## LaRh on amorphous ZrO2
r2SCAN results
remark: a learned potential made the glass
separated-electrode WF: 2.762 eV
rigid work of separation: 3.114 J m-2